Computed values

| crystal | case | theory | remark | result |
|---|---|---|---|---|
| clean W(110) | bis(acetylacetonato)dioxomolybdenum adsorbed on a full inhibitor layer of butanethiol (bound by BuSH → C4H9S* + ½ H2; 6.1 per nm²), less one molecule per cell,, 1.48 nm² cell, gas at 10 Pa | transition-state theory on r2SCAN+rVV10 | not checked against measurements; the reference layer relaxed to a lower form; with estimated vibrations | log10(θ) at adsorption-desorption equilibrium for the intact molecule, 250 °C, reactions ignored -6.6 |
| a-Al₂O₃ with 7.2 F/nm² | tetrakis(dimethylamido)hafnium adsorbed on a full inhibitor layer of (dimethylamino)trimethylsilane (bound by SiMe3(NMe2) → SiMe3(NMe2)*; 0.9 per nm²), 1.11 nm² cell | optB88-vdW//r2SCAN+rVV10 | not checked against measurements; crowded by its periodic images; includes a rearrangement of the surface; one patch of a glass that a learned potential made; the slab has a lower form | molecular adsorption energy (negative if bound) -1.34 eV |
| a-HfO₂ slab with 6.7 surface OH per nm² | reaction HfCl4 → HfCl3* + Cl* at a full inhibitor layer of dichlorodimethylsilane (bound by SiMe2Cl2 + H* → SiC2H6Cl* + HCl; 3.3 per nm²), less one molecule per cell,, 1.19 nm² cell, gas at 10 Pa | transition-state theory on HSE06-D3(BJ)//r2SCAN+rVV10 | not checked against measurements; an unconfirmed saddle; one patch of a glass that a learned potential made; with estimated vibrations | decadic logarithm of the rate coefficient in s⁻¹ for reaction out of the adsorbed state at 250 °C 2.4 |
| TiN(111), with a full layer of O in the places of the next N, and H on one O in three, carrying the product of Ru(chd)(CO)3 → Ru(chd)(CO)2* + CO | reaction Ru(chd)(CO)2* + H2 → RuH(CO)2(chd·H)* (and then RuC8H10O2 leaves to the gas), 0.93 nm² cell | r2SCAN+rVV10 | not checked against measurements; a higher saddle may lie on the way; an unconfirmed saddle | ETS − EIS, with the adsorbed state as initial state (IS) 0.59 eV; ΔETS (vs. separated reactants) 0.47 eV |
| clean Cu(110) | reaction MoO2Cl2 → MoO2Cl* + Cl* at a full inhibitor layer of aniline (bound by aniline → C6H6N* + ½ H2; 3.7 per nm²), less one molecule per cell,, 1.08 nm² cell, gas at 10 Pa | transition-state theory on r2SCAN+rVV10 | not checked against measurements; an upper limit; with estimated vibrations | log10 of the probability of reaction per gas-surface collision at 400 °C 0.0 |
| clean Mo(110) | reaction Si(OH)(OtBu)3 → Si(OtBu)3* + OH* (Si(OH)(OtBu)3 = tris(tert-butoxy)(hydroxy)silane) at a full inhibitor layer of (dimethylamino)trimethylsilane (bound by SiMe3(NMe2) → SiC5H14N* + ½ H2; 2.0 per nm²), 1.54 nm² cell, gas at 10 Pa | transition-state theory on rev-vdW-DF2//r2SCAN+rVV10 | not checked against measurements; a product has no bond to the surface, and might desorb; from a constrained structure, not a true saddle; other bonds change too; the inhibitors move aside, over an unknown barrier; with estimated vibrations | log10(k_−1/s⁻¹) for the reverse step at 250 °C -10.1 |
| silicon (100)-(2×1) surface in which every dimer carries one OH group and one hydrogen atom (OH always on the same side of the row) | reaction O-H* + MoCl5 → O-MoCl4* + HCl at a full inhibitor layer of (dimethylamino)trimethylsilane (bound by SiMe3(NMe2) + H* → SiC3H9* + C2H7N; 3.4 per nm²), less one molecule per cell,, 1.18 nm² cell, gas at 10 Pa | transition-state theory on HSE06-D3(BJ)//r2SCAN+rVV10 | not checked against measurements; with estimated vibrations | Arrhenius activation energy of the gaseous product's desorption step, 400 °C 0.18 eV; base-10 logarithm of the product desorption rate constant in s⁻¹ at 400 °C 13.1 |
| amorphous SiO2 with 4.1 OH per nm² | reaction O-[C3H9Si]* + AlHMe2 → O-AlHMe* + [C3H9Si]Me (AlHMe2 = hydridodimethylaluminium) at a full inhibitor layer of (dimethylamino)trimethylsilane (bound by SiMe3(NMe2) + H* → SiC3H9* + C2H7N; 2.8 per nm²), 1.45 nm² cell, gas at 10 Pa | transition-state theory on HSE06-D3(BJ)//r2SCAN+rVV10 | not checked against measurements; one patch of a glass that a learned potential made; the slab has a lower form; with estimated vibrations | lg(r_net / s⁻¹) per site, competing pathways excluded, T = 150 °C -9.6; lg(r_net / s⁻¹) per site, competing pathways excluded, T = 250 °C -8.2; lg(r_net / s⁻¹) per site, competing pathways excluded, T = 350 °C -7.2 |
| bare Rh(111) | reaction [C6H6N]* + MoO2Cl2 → Cl* + [C6H6N]MoO2Cl at a full inhibitor layer of aniline (bound by aniline → C6H6N* + ½ H2; 3.0 per nm²), 0.99 nm² cell | rev-vdW-DF2//r2SCAN+rVV10 | not checked against measurements; its electronic state is in doubt; r2SCAN+rVV10's magnetism here may be an artefact | energy of the adsorbed products relative to the separated reactants -0.08 eV |
| hydroxylated monoclinic ZrO2(-111), with 4.5 bridging OH per nm² | reaction Zr(NMe2)4 → Zr(NMe2)3* + NMe2* (Zr(NMe2)4 = tetrakis(dimethylamido)zirconium) at a full inhibitor layer of butanethiol (bound by BuSH + OH* → C4H9S* + H2O; 3.0 per nm²), less one molecule per cell,, 1.33 nm² cell | rev-vdW-DF2//r2SCAN+rVV10 | not checked against measurements; in the adsorbed product the ligand only bridges to the surface | energy of the adsorbed products relative to the separated reactants -1.51 eV |
| amorphous WO₃ with an OH density of 4.1 nm⁻², as a model of native W oxide | reaction C4H10O3P* + H* → C4H10 + HO3P* at a full inhibitor layer of butylphosphonic acid (bound by BuPO3H2 + OH* → PC4H10O3* + H2O; 1.4 per nm²), 1.46 nm² cell | rev-vdW-DF2//r2SCAN+rVV10 | r2SCAN+rVV10 missed its lab check on layers' densities and losses; a lower path may exist; one patch of a glass that a learned potential made | activation energy barrier 2.60 eV |
| amorphous Ta2O5 with 4.7 OH per nm², carrying the product of O-H* + Mo(C6H6)2 → O-Mo(C6H6)(C6H6·H)* | reaction Mo(C6H6)(C6H6·H)* + H2 → MoH(C6H6)* + C6H6·H2, 1.27 nm² cell | r2SCAN+rVV10 | one patch of a glass that a learned potential made; the slab has a lower form | Mo–H bond length of the newly formed bond in the product 1.71 Å |
| bare c-TaN(100) (distorted) | tricarbonyl(cycloheptatriene)molybdenum adsorbed, 1.54 nm² cell, gas at 10 Pa | transition-state theory on optB88-vdW//r2SCAN+rVV10 | not checked against measurements; a structure isn't fully relaxed; its electronic state is in doubt; the adsorbed molecule has a nearly broken bond; the ideal slab's distortion is peculiar to this cell | log10(θ) at adsorption-desorption equilibrium for the intact molecule, 250 °C, reactions ignored 0.0 |
| OH-terminated hexagonal La₂O₃(0001) at a coverage of 10.0 OH nm⁻² | reaction C4H9S* + H* → BuSH at a full inhibitor layer of butanethiol (bound by BuSH + OH* → C4H9S* + H2O; 5.8 per nm²), 1.20 nm² cell | transition-state theory on HSE06-D3(BJ)//r2SCAN+rVV10 | r2SCAN+rVV10 missed its lab check on layers' densities and losses; the loss may only thin the layer; the slab has a lower form; the surface has many forms, and lower ones may exist | lg(r_net / s⁻¹) per site, competing pathways excluded, T = 150 °C -0.8; lg(r_net / s⁻¹) per site, competing pathways excluded, T = 250 °C 2.9; lg(r_net / s⁻¹) per site, competing pathways excluded, T = 350 °C 5.3; lg(r_net / s⁻¹) per site, competing pathways excluded, T = 450 °C 6.9 |
| clean Ru(0001) | reaction C5H14NSi* → CH2* + C4H12NSi* at a full inhibitor layer of (dimethylamino)trimethylsilane (bound by SiMe3(NMe2) → SiC5H14N* + ½ H2; 1.9 per nm²), 1.57 nm² cell | transition-state theory on r2SCAN+rVV10 | this method missed its lab check on layers' densities and losses; a lower path may exist; the products may lie far above their lowest places; with estimated vibrations | log10(k_−1/s⁻¹) for the reverse step at 250 °C 8.2 |
| clean (110) surface of NiAl | reaction MoO2Cl2 → MoO2Cl* + Cl* at a full inhibitor layer of aniline (bound by aniline → C6H6N* + ½ H2; 4.3 per nm²), 0.92 nm² cell | optB88-vdW//r2SCAN+rVV10 | not checked against measurements; other bonds change too; the inhibitors move aside, over an unknown barrier | energy of the adsorbed products relative to the separated reactants -0.02 eV |
| β-Si3N4(0001) with 6.0 OH and 6.0 NH per nm², carrying the product of Ru(chd)(CO)3 → Ru(chd)(CO)2* + CO | reaction Ru(chd)(CO)2* + H2 → Ru(chd)(CO)(H2)* + CO, 1.50 nm² cell, gas at 10 Pa | transition-state theory on r2SCAN+rVV10 | not checked against measurements; the reference surface relaxed to a lower form; the slab has a lower form; with estimated vibrations | lg(r_net / s⁻¹) per site, competing pathways excluded, T = 150 °C -16.4; lg(r_net / s⁻¹) per site, competing pathways excluded, T = 250 °C -12.7; lg(r_net / s⁻¹) per site, competing pathways excluded, T = 350 °C -10.2; lg(r_net / s⁻¹) per site, competing pathways excluded, T = 450 °C -8.3 |
| hydrogen-terminated 4H-SiC(0001) surface with one H bonded to each topmost Si | reaction Si-H* + Ru(PhEt)(Et-chd) → Si-Ru(PhEt)(Et-chd·H)* (Ru(PhEt)(Et-chd) = (1-ethyl-1,4-cyclohexadiene)(ethylbenzene)ruthenium), 0.98 nm² cell | HSE06-D3(BJ)//r2SCAN+rVV10 | r2SCAN+rVV10 missed its lab check on barriers; a lower path may exist; its electronic state is in doubt; on the hexagonally stacked one of this polytype's two terraces; the path was followed in a higher electronic state; the saddle may be that of another motion | ΔETS (vs. separated reactants) 2.25 eV |
| wurtzite CoO(0001) with 5.7 bridging OH per nm² (a model of cobalt's native oxide) | reaction C2H5O* → C2H4O + H* at a full inhibitor layer of ethanol (bound by EtOH + OH* → C2H5O* + H2O; 5.7 per nm²), 1.40 nm² cell | optB88-vdW//r2SCAN+rVV10 | r2SCAN+rVV10 missed its lab check on layers' densities and losses; this method nearly closes the oxide's gap | E_rxn, adsorbed final state 1.02 eV; reaction energy with products at infinite separation 1.86 eV; energy cost of desorbing the volatile by-product 0.84 eV |
| amorphous TiO2 with 4.1 OH per nm², carrying the product of O-H* + Ru(cymene)(chd) → O-Ru(cymene)(chd·H)* | reaction Ru(cymene)(chd·H)* + H2 → RuH(cymene)* + chd·H2, 1.46 nm² cell, gas at 10 Pa | transition-state theory on HSE06-D3(BJ)//r2SCAN+rVV10 | not checked against measurements; one patch of a glass that a learned potential made | Arrhenius activation energy of the gaseous product's desorption step, 250 °C 0.91 eV; base-10 logarithm of the product desorption rate constant in s⁻¹ at 250 °C 8.3 |
| bare Si₀.₅Ge₀.₅(100) slab whose surface dimers are buckled with p(2×2) periodicity | Si3H8 adsorbed, 1.22 nm² cell, gas at 10 Pa | transition-state theory on r2SCAN+rVV10 | not checked against measurements; one random arrangement of the alloy | log10(θ) at adsorption-desorption equilibrium for the intact molecule, 250 °C, reactions ignored -6.0 |
| clean (110) surface of RuO₂ | HfCl4 adsorbed on a full inhibitor layer of aniline (bound by aniline → C6H6N* + H*; 1.7 per nm²), 1.18 nm² cell, gas at 10 Pa | transition-state theory on rev-vdW-DF2//r2SCAN+rVV10 | not checked against measurements; its electronic state is in doubt; r2SCAN+rVV10's magnetism here may be an artefact; with estimated vibrations | log10(θ) at adsorption-desorption equilibrium for the intact molecule, 250 °C, reactions ignored 0.0 |